First-principles data

Compound & Symmetry & Method & Volume [Å³ per atom] \\
\hline
Nb8AlCo3Mo4 & Pm-3m & DFT (PBEsol) & 15.4 \\